{"formula": "La2PtAl3", "sg": "R-3m", "case": "under 1 GPa", "xc": "hybrid DFT (HSE06)", "computed energy gap [eV]": 0.0}